Calculated properties

| Compound | Symmetry | Theory | Result |
|---|---|---|---|
| SnHBr3 | P21/c | r²SCAN+rVV10 | first-neighbor distance r(H–Br) 1.45 Å; first-neighbor distance r(Sn–Br) 2.75 Å |
| Rb3Mn4F12 | Im-3m | r²SCAN+U | first-neighbor distance r(Mn–F) 2.08 Å; first-neighbor distance r(Rb–F) 2.88 Å |